DFT results

NbVNaKO₆ (space group Pmmm, no. 47)
functional: PBE
lowest zone-centre optic mode frequency (negative when imaginary): -567.6 cm-1